First-principles data

1. cubic F12 K4 Pd1 Zn3 (Im-3m): DFT-r2SCAN average palladium spin moment with its induced spin polarisation included 2 Bohr magnetons
2. LiGdCl4 (I41/a): DFT-r2SCAN average gadolinium spin moment with its induced spin polarisation included 7 Bohr magnetons
3. rhombohedral Co2 Sn3 (R-3c): DFT-r2SCAN average cobalt spin moment with its induced spin polarisation included 0.82 Bohr magnetons
4. MnIn(BF4)2 (P-3m1): r2SCAN+U average manganese spin moment with its induced spin polarisation included 4 Bohr magnetons
5. orthorhombic Cs1 F6 Fe1 Mo1 (Imma): r2SCAN+U average iron spin moment with its induced spin polarisation included 4 Bohr magnetons, average molybdenum spin moment with its induced spin polarisation included 3 Bohr magnetons
6. monoclinic Co1 O7 P2 Zn1 (C2): r2SCAN+U average cobalt spin moment with its induced spin polarisation included 3 Bohr magnetons
7. EuAg2Si2 (I4/mmm): r2SCAN+U average europium spin moment with its induced spin polarisation included 7.02 Bohr magnetons
8. tetragonal Fe1 In1 O1 (P4/mmm): DFT-r2SCAN (remark: With all its spins parallel, the crystal lies 21 meV per spin above this order in r2SCAN+rVV10, which is far more than in the model. So its spins don't follow the model, and none of these values can be relied on) average iron spin moment with its induced spin polarisation included 3.75 Bohr magnetons
9. tetragonal Pd1 Ti1 (P4/mmm): DFT-r2SCAN average titanium spin moment with its induced spin polarisation included 0.81 Bohr magnetons
10. tetragonal Ba2 Ca1 Cu2 O6 Zn1 (P4/mmm): DFT-r2SCAN average copper spin moment with its induced spin polarisation included 0.58 Bohr magnetons
11. orthorhombic B2 Ru1 W2 (Immm): DFT-r2SCAN average ruthenium spin moment with its induced spin polarisation included 0.31 Bohr magnetons
12. tetragonal Fe1 Pt1 Ta2 (P4/mmm): DFT-r2SCAN average iron spin moment with its induced spin polarisation included 1.15 Bohr magnetons